First-principles data

With DD-PBE0, we obtain for O interstitial in amorphous In-Ga-O (In:Ga = 1:5) (remark: a learned potential made the glass; not checked against measurements; it may sooner change its charge at most sites; a lower hop is often missed) a standard deviation over sites of the lowest single-hop barrier (charge 0, the O-O bond passes to another pair of O) of 0.20 eV.

With PBEsol on HSE06 geometries, we obtain for gold on a lattice site paired with tin on a lattice site in Si (charge +1, spin 1, about C3v symmetry, nucleus: Si with 4 Si at 2.35 to 2.36 Å, 7.72 Å from the atom with the most spin, mean of 6 alike) (remark: the ground state is unsure) a local spin population from Voronoi analysis of 0.015 electrons.

Calculations on an O atom (bonded to 2 In and 1 Ga; 2.13 Å from the defect) at an O vacancy with one H 4.3 Å away (charge +1; as H on metal; the missing O was bonded to 1 In and 2 Ga; the metals nearest to the vacant site are Ga at 1.9 Å, In at 2.0 Å, Ga at 2.3 Å, In at 2.9 Å and Ga at 3.5 Å) in amorphous ternary oxide containing indium and gallium in a mole ratio of 1 to 2 with DFT-r2SCAN (remark: such values missed their lab check; a learned potential made the glass) yield a ¹⁷O quadrupole coupling constant (C_Q) of 3.96 MHz and an EFG tensor asymmetry of 0.52.

Calculations on sulfur replacing arsenic paired with the gallium vacancy in GaAs (net spin 2 μB at charge 0 and 1 μB at charge -1) with DD-r2SCAN (remark: the spin is unsure; such values missed their lab check) yield an effective phonon energy at charge 0, 0/-1 configuration coordinate of 11 meV, a relaxation energy in charge state -1, from the equilibrium geometry of charge state 0 of 0.16 eV, a S (q = -1, from the q = 0 geometry) of 13, an effective phonon energy at charge -1, 0/-1 configuration coordinate of 12 meV and a luminescence band width at 0 K for capture of an electron by the defect with charge 0 of 0.11 eV.

With HISS, we obtain for technetium replacing titanium in tetragonal SrTiO₃ (net spin 3 μB at charge 0 and 2 μB at charge -1) (remark: depends on the cell's size; may include a distortion of the host itself; from an extrapolated curve; such values missed their lab check) a relaxation energy in charge state -1, from the equilibrium geometry of charge state 0 of 0.80 eV and a S (q = -1, from the q = 0 geometry) of 16.

With r2SCAN+rVV10 on rev-vdW-DF2 geometries, we obtain for an ordered monolayer of the amine C12H27N (R-NH2 → RNH2*, R = dodecyl) on bare Nb(110) (remark: this kind of calculation missed its lab check) a coverage Γ of lowest E per molecule (tested at 3.72, 4.34 and 5.21) of 3.72 molecules/nm².

With LC-ωPBE-D3(BJ)/SMD//B3LYP-D4, we obtain for the aqueous cleavage of the Si-O bond of SiF3-OAl(OH)3⁻ (a cluster model of a silicate of Al) by water (helped by H3PO4) (3 further explicit waters, etchant at 1 mol/L, associative path) (remark: this method missed its lab check; the vibrations don't confirm a saddle; includes the metal's uptake of water; the metal may hold too few waters; forms with a further bridge, which can be much lower, were left out) a ΔG of TS5 (Si–O cleavage) vs. separated reactants at 25 °C of 32.6 kJ/mol.

With rev-vdW-DF2, we obtain for Co(EtCp)2 adsorbed on Si-terminated CoSi2(111) precovered with 2.0 (EtCp) per nm² (1.49 nm² cell) (remark: this method missed its lab check on clean surfaces; includes a transfer of charge that depends on the cell, and is probably overstated; the search may have missed a lower arrangement of the layer) a ΔE_ads relative to the clean surface (positive = weaker adsorption) of 0.84 eV.

Calculations on a C atom (bonded to 1 C at 1.58 Å and 3 Si at 1.89 to 1.96 Å; 1.7 Å from the defect's centre; 3.7 Å into the 4H-SiC from the interface) at a Si vacancy (charge -1; spin moment 1 μB; 2.2 Å into the 4H-SiC from the interface) in a stack of SiO₂ on (11-20)-oriented SiC (4H polytype) with r2SCAN ΔSCF on HSE06 geometries (remark: atoms' shifts narrowly missed their lab check; one small model of the interface; the mean of any spin-split line; includes a wider rearrangement of the stack; atoms move off their sites) yield an EB(C 1s) − ⟨EB⟩(C 1s inside defect-free 4H-SiC) of 0.45 eV.

Calculations on an O atom (neighbours Ga at 1.82 Å (which has 4 O), In at 2.15 Å (4 O), Zn at 2.16 Å (5 O), Zn at 2.28 Å (4 O); 2.67 Å from the defect) at an O vacancy with one H 2.8 Å away (charge 0; as H on metal; the missing O was bonded to 1 In, 1 Ga and 2 Zn; the metals nearest to the vacant site are Ga at 2.0 Å, In at 2.0 Å, Zn at 2.2 Å, Zn at 2.5 Å and In at 3.6 Å) in amorphous multicomponent oxide with In, Ga and Zn cations in a mole ratio of 3:2:1 with HSE06 on r2SCAN geometries (remark: a learned potential made the glass; it may ionize in a larger cell; this form is never the stable one in HSE06) yield a local s spin magnetization inside the PAW sphere of 0.005 electrons and an α minus β p-electron population in the atom's PAW sphere of 0.040 electrons.

With DFT-r2SCAN, we obtain for an O atom (bonded to 3 Ga; 2.83 Å from the defect) at an O vacancy with one H 3.0 Å away (charge -1; as H on metal; the missing O was bonded to 3 Ga; the metals nearest to the vacant site are Ga at 1.5 Å, Ga at 1.8 Å, Ga at 2.3 Å, Ga at 3.2 Å and Ga at 3.5 Å) in amorphous Ga2O3 (remark: such values missed their lab check; a learned potential made the glass; metals trap two of the electrons) a ¹⁷O quadrupole coupling constant (C_Q) of 6.04 MHz and an EFG tensor asymmetry of 0.38.

Calculations on InClI₂ + HI → InI₃ + HCl (gas-phase protonolysis) with ωB97M-V//ωB97X-D3(BJ) yield a ratio of the Eckart tunneling-corrected to the uncorrected rate constant for the highest TS at 100 °C of 1, a ratio of the Eckart tunneling-corrected to the uncorrected rate constant for the highest TS at 200 °C of 1, a ratio of the Eckart tunneling-corrected to the uncorrected rate constant for the highest TS at 300 °C of 1 and a ratio of the Eckart tunneling-corrected to the uncorrected rate constant for the highest TS at 400 °C of 1.

Calculations on the reaction Si-O + HF → Si-F + H-O of one molecule with one Si-O bond in CaMgSi₂O₆ with an amorphous structure (lowest found in a search over such bonds) with rev-vdW-DF2 on r2SCAN+rVV10 geometries (remark: the same calculation in r2SCAN+rVV10 missed its lab check on reaction energies; a learned potential made the glass; the search is unsure in glasses with a metal) yield an energy of reaction from the separated gas molecule and glass, negative when energetically favored of -1.16 eV.

Calculations on silicon cluster Si(SiH₃)F₂-H: Si-H cleavage by aqueous OH⁻ with N(CH₃)₄⁺ (3 further explicit waters, etchant at 1 mol/L, its parts already together, associative path) with LC-ωPBE-D3(BJ)/SMD//B3LYP-D4 (remark: this method missed its lab check; in ωB97M-V/SMD it lies below a neighboring minimum, so is no barrier from that side) yield a Gibbs energy ΔG of transition state 3 (involving 2 hydrogen transfers) at 25 °C referenced to the reactants at infinite separation of 3.0 kJ/mol.

With HSE06 ΔSCF on r2SCAN geometries, we obtain for N on O's site next to Sr on Hf's site in HfZrO4 (Pc) (polar orthorhombic phase, Hf and Zr in alternate (001) planes, charge +1, on the O site with 2 Hf at 2.04 to 2.13 Å and 1 Zr at 2.17 Å, atom: O with 1 N at 1.46 Å, 1 Hf at 2.10 Å, 1 Zr at 2.31 Å and 1 Sr at 2.49 Å, 1.5 Å from the defect) (remark: such values missed their lab check) an oxygen 1s core-electron binding energy minus its value at the same site in the defect-free lattice of 2.47 eV and an O 1s core-level binding energy shift relative to the average over O sites in the perfect crystal of 2.23 eV.

With rev-vdW-DF2, we obtain for an ordered monolayer of the amine C12H27N (R-NH2 → RNH2*, R = dodecyl) on bare WC(0001), ending in W (3.9 molecules per nm², 2 per cell) (remark: this kind of calculation missed its lab check; such changes were mostly too negative) a ΔWF upon coating of -2.59 eV.

With RPBE//r2SCAN+rVV10, we obtain for the ligand transfer F* + AlCl(CH3)2 → CH3* + AlFCl(CH3), which hands CH3 to the added Ga atom (originally bonded to 6 F) on GaF3(01-12) with one added GaF3 unit (2.01 nm² cell) (remark: r2SCAN+rVV10 missed its lab check on barriers; a higher saddle may lie on the way; a lower path may exist; the barrier may be largely the molecule's release from another site) an intrinsic barrier from the adsorbed state of 1.22 eV, a transition-state energy relative to the separated reactants of 0.15 eV and a reverse barrier height referenced to the adsorbed products of 1.34 eV.

Calculations on ferroelectric t-BaTiO₃(001) (P4mm) between (001)-oriented chromium plates with no voltage across them (17 cation planes thick, ending in BaO, bcc Cr strained to fit the film, started as one domain, polarity named as it started) with r2SCAN+rVV10 (remark: the same calculation in HSE06 missed its lab check; the film split into two opposed domains, so its polarization and field are only means; carriers spilled into the film in r2SCAN+rVV10, so barriers and fields reflect a pinned band edge, not the interface; rough, as the potential in the film isn't linear) yield an electron Schottky barrier height with polarization pointing away from the interface of -0.46 eV, an electron Schottky barrier height with polarization pointing toward the interface of -0.47 eV, a hole Schottky barrier height with polarization pointing away from the interface of 2.61 eV and a φBp at the interface where P points from the film into the electrode of 2.62 eV.

Calculations on silicon replacing hafnium paired with a hydrogen interstitial in monoclinic HfO₂ (P2₁/c) (net spin 1 μB at charge 0 and 0 μB at charge -1) with DFT-r2SCAN (remark: one charge is never the lowest (negative U); the host also self-traps holes; such energies were too low in their lab check) yield a vertical optical ionization energy, hole to the valence band, initial charge state 0 of 4.27 eV.

With r2SCAN on r2SCAN+rVV10 geometries, we obtain for an O atom (in O4Ru; bonded to Ru) of reacted RuO4 (split into O3Ru (on Ga and N) and O (on Ga)) on GaN(10-10) (clean surface) (coverage 1.01 per nm²) (remark: other products may be lower; less sure, as electrons probably drifted into a level that the hole pulls down) a final-state Bader charge of O, including the core-hole charge of -0.39 e and a gain in QTAIM electron population of the adsorbate due to the core hole (exaggerates the charge transfer) of 0.68.

Calculations on a Zn atom (bonded to 3 O of the surface) of the adsorbed product of the step O-H* + O-ZnMe* → (O)2Zn* + CH4 (earlier: ZnMe2 binds at O-H and loses Me as CH4) on am-SiO₂ with a surface OH concentration of 4.1 per nm² (coverage 0.69 per nm²) with PBEsol ΔSCF on r2SCAN+rVV10 geometries (remark: its lab check passed, but had no case like this; one small patch, and a learned potential made the glass; the surface is metastable, as it has a lower form; its calibration, in a metal, may not carry over; the product may have lower forms) yield a Zn 2p3/2 core-level binding energy (CLBE, from the surface's pre-adsorption vacuum level, aligned to one measured peak) of 1028.77 eV.

Calculations on a 5-atom Nb cluster on Rh(111) (lowest form found, unreacted with the surface) with DFT-PBEsol (remark: the same calculation in r2SCAN+rVV10 missed its lab check) yield a −E_form per atom of the adsorbed cluster, relative to isolated adatoms (positive = stable) of -0.25 eV, an energy to remove one atom from the cluster as an isolated adatom of -0.09 eV, an E_form per atom (vs. bulk metal) of 0.28 eV and a fragmentation energy, N → 3 + 2 atoms, both fragments adsorbed of -0.14 eV.

With optB88-vdW//rev-vdW-DF2, we obtain for the elementary step SiHCl* → SiH* + Cl* at the Si/Ti-terminated (0001) surface of Ti₅Si₃ (remark: the same calculation in rev-vdW-DF2 missed its lab check; the program warned about an electronic state; no saddle, and the path may rise further) an energy of the highest point on the proposed path relative to the adsorbed reactant of 0.12 eV.

Calculations on the nearest metal to an H on metal at an O vacancy holding two H (charge 0) in amorphous In-Ga-Zn oxide (In:Ga:Zn = 2:3:1) with LAK ΔSCF on r2SCAN geometries (remark: not checked against measurements; a learned potential made the glass; some sites include a lasting rearrangement of the glass) yield a mean shift in Ga 2p core-electron binding energy (ΔCEBE) across 9 sites where the atom is gallium, measured from that element's average in the defect-free film of -0.21 eV, a Ga 2p BE shift vs. the defect-free film's Ga mean (lowest of 9 Ga sites) of -0.59 eV, a Ga 2p core-level binding energy shift relative to the Ga average in the defect-free film (maximum over 9 sites where the atom is Ga) of 0.05 eV, a 1-sigma scatter of the Ga 2p core-electron binding energy shift (ΔCEBE) across 9 sites where the atom concerned is gallium of 0.21 eV, a mean shift in In 3d core-electron binding energy (ΔCEBE) across 5 sites where the atom is indium, measured from that element's average in the defect-free film of 0.00 eV and an In 3d BE shift vs. the defect-free film's In mean (lowest of 5 In sites) of -0.23 eV.

With G0W0@ωB97X-D3(BJ)//ωB97X-D3(BJ), we obtain for gaseous Bi(OtBu)3 (name: tris(tert-butoxo)bismuth) (remark: not checked against measurements) a vertical ionization energy from occupied level 8 (counted from the HOMO, degenerate levels as one) of 12.5 eV, a vertical ionization energy from occupied level 9 (counted from the HOMO, degenerate levels as one) of 12.6 eV, a vertical ionization energy from occupied level 10 (counted from the HOMO, degenerate levels as one) of 12.9 eV, a vertical ionization energy from occupied level 11 (counted from the HOMO, degenerate levels as one) of 13.2 eV, a vertical ionization energy from occupied level 12 (counted from the HOMO, degenerate levels as one) of 13.5 eV and a vertical ionization energy from occupied level 13 (counted from the HOMO, degenerate levels as one) of 13.9 eV.

Calculations on the reaction Al(Me-amd)(CH3)2* → Al(Me-amd)(CH3)* + CH3* on Al-terminated NiAl(100) (Me-amd: N,N'-dimethylacetamidinate) with RPBE//rev-vdW-DF2 (remark: close to its periodic image, so may depend on the cell's size) yield an activation energy from the adsorbed reactant of 0.54 eV and a TS energy vs. gas-phase reactant of -0.50 eV.

Calculations on a Cl atom (bonded to 3 W of the surface) of the adsorbed product of the step HfCl4 → HfCl3* + Cl* on W(110), with half a layer of O in threefold hollows (2×1) (coverage 0.88 per nm²) with r2SCAN ΔSCF on r2SCAN+rVV10 geometries (remark: not checked against measurements; the product may have lower forms) yield a BE(Cl 2p3/2) + Φ(adsorbate-free surface) − BE(Cl 2p3/2, Cl bonded to Hf in HfCl₄ gas) of -1.86 eV, a Cl 2p3/2 BE shift, initial-state part (adsorbate-free surface WF added, reference: Cl bonded to Hf in gas-phase HfCl₄) of 1.03 eV and an electronic relaxation part of the work-function-corrected chlorine 2p3/2 XPS shift vs. Cl attached to Hf in HfCl₄ vapour (Φ of the adsorbate-free surface added) of -2.89 eV.

With DFT-HSE06, we obtain for carbon replacing boron in zinc blende BN (net spin 0 μB at charge +1 and 1 μB at charge 0) (remark: one charge is never the lowest (negative U)) a configuration-coordinate difference ΔQ between the q = +1 and q = 0 equilibrium geometries of 1.64 amu^½ Å and a maximum atomic displacement between charge states +1 and 0 of 0.31 angstrom.

With DFT-r2SCAN, we obtain for Cr at a Σ = 19 (116)[1-10] symmetric tilt GB in body-centred cubic Mo (substituting for Mo 2.3 Å from the boundary plane, one solute atom per 0.61 nm²) (remark: this method missed its lab check) a segregation energy ΔE_seg from a bulk Mo substitutional site (negative if bound) of -0.14 eV.

With HSE06 + one-dimensional multiphonon theory, we obtain for ruthenium replacing indium in bixbyite In₂O₃ (Ia-3) (on the In site with 6 O neighbours at a mean 2.18 Å, net spin 2 μB at charge +1 and 1 μB at charge 0) (remark: the carrier changes its orbital on the way; a real capture probably passes through an excited state; other routes probably dominate; such values missed their lab check badly, and real capture can be far faster) an electron-capture cross section of the +1 charge state at 300 K, direct multiphonon process of 5.4e-19 cm², an electron-capture cross section of the +1 charge state at 150 K, direct multiphonon process of 2.1e-19 cm², an electron-capture cross section of the +1 charge state at 450 K, direct multiphonon process of 9.8e-19 cm², a direct multiphonon rate coefficient for electron capture at T = 300 K into the defect with initial charge q = +1 of 1.4e-11 cm³/s and a thermal activation energy of σn near 300 K, electron capture at q = +1 of 0.04 eV.

Calculations on the gas-phase oxidative addition RuCl2(CO)2 + CH3OH → RuH(CH3O)Cl2(CO)2 with CCSD(T)//ωB97X-D3(BJ) (remark: the same calculation in ωB97M-V missed its lab check on activation energies; its basis overbinds saddles with such heavy atoms, so the barrier is probably too low) yield a H(TS) − H(separated reactants) at 298 K on the singlet (S = 0) surface of 107.6 kJ/mol.

With G0W0@ωB97X-D3(BJ)//ωB97X-D3(BJ), we obtain for gaseous CN (name: cyano radical) (remark: not checked against measurements) a vertical ionization energy from occupied level 7 (counted from the HOMO, degenerate levels as one) of 30.0 eV.